Computed values

crystal & symmetry & case & functional & result & measured \\
\hline
Sc₂S₂BrI & Pmm2, no. 25 & - & r2SCAN+D3(BJ) & lowest zone-center optical phonon frequency (negative if imaginary) 57.62 cm⁻¹ & - \\
Cd₃Zn₂S₄Se & R3m, no. 160 & -1.5% axial strain in the [11-20] direction & r2SCAN+D3(BJ)-ATM & cell volume per atom 23.2 Å³/atom & - \\
NiSi & Pmmn, no. 59 & shear strain of +2.25% between the [001] and [010] directions & HSE & density of states within about 0.2 eV of the Fermi energy 0.203 states/eV per atom; mean Fermi velocity ⟨v_F⟩ 7.465 10⁵ m/s; strain energy E_s 2.430 meV/atom; shear component of the stress tensor 3.080 GPa & - \\
CuGa₃As₂Te₂ & P-4m2, no. 115 & - & PET-OMat-S (machine-learned potential) & cell volume per atom 26.0 Å³/atom & - \\
HfTiN₂S & I4mm, no. 107 & -0.5% isotropic strain within the (001) plane & LC-ωPBE+SOC & lowest zone-center optical phonon frequency (negative if imaginary) 48.20 cm⁻¹ & - \\
Ti₄IrCu & P4/mmm, no. 123 & - & HSE & incompressibility 160 GPa & - \\
LaTlS2 & R3m & - & r²SCAN & hole conductivity effective mass (directional harmonic mean) 0.482 m0 & - \\
BaMgSi & Pnma, no. 62 & - & r²SCAN & calculated E_g 0.28 eV & - \\
LaScP₂ & R-3m, no. 166 & - & GGA-PBEsol & second-order elastic constant C33 140.5 GPa; second-order elastic constant C44 68.33 GPa; polycrystalline Poisson's ratio ν (Hill average) 0.257; v_L (polycrystal) 5.826 km/s; polycrystalline shear wave velocity 3.332 km/s; elastic Debye temperature θ_D 392.4 K & - \\
pyrite-type SiO2 & Pa-3 & - & r2SCAN+D4 & static dielectric constant ε_0 14.1 & SiO2 (amorphous, fused quartz): static permittivity = 3.9 (at 1 MHz) \\
Ti₂GeN & P6₃/mmc, no. 194 & - & HSE & cell volume per atom 12.5 Å³/atom & - \\
zinc-blende SiGe & F-43m, no. 216 & +1.2% axial strain in the [001] direction & DD-RSH-CAM & calculated E_g 0.94 eV & Si0.5Ge0.5 (alloy, amorphous): optical gap = 1.43 eV (film, hydrogenated a-Si,Ge:H, about 50 at.% Ge, magnetron sputtered, Tauc plot) \\